AgAuIn2Te4 (Fmm2, #42) by MS2 (remark: doubtful: it includes the strain energy of another functional's geometry) → energy of mixing from AuInTe2 and AgInTe2 in the I-42m structure -3.528 meV/atom